Calculated properties

When ZrCu2Ga (space group Fm-3m) ([111] axis strained uniaxially by -2.25%) is calculated with DFT (LDA), the volume is 14 Å³/atom.

When MgMn3STe3 (space group Amm2) is calculated with LAK (remark: not the ground state), the calculated band gap is 1.1 eV.

When CsVCl6 (space group F-43m) is calculated with EV93 (remark: doubtful), the electron effective mass is 3.59 m_e.

When ordered Cd0.6Hg0.4S0.8Se0.2 (space group R3m) is calculated with DFT-HSE06, the lowest optical phonon at the zone centre (negative if imaginary) is 23.61 cm⁻¹.

When Zr2Cu3In2 (space group R-3m) is calculated with DFT (LDA) (remark: doubtful: it includes the strain energy of another functional's geometry), the formation energy is 0.0 eV/atom.

When wurtzite MgSe (space group P63mc) (-4.5% biaxial strain in the (10-10) plane) is calculated with DFT-r2SCAN, the energy relative to the unstrained cell is 23.55 meV/atom and the mean in-plane stress, positive in tension is -3.149 GPa.

We ran r2SCAN+SOC on Zr3Mo (space group P4/nmm) and found that its volume is 21 Å³/atom.

We ran r2SCAN+SOC on iridium monosilicide (IrSi) (space group P4/nmm) and found that its density of states within about 0.2 eV of the Fermi level is 0.598 states/eV per atom.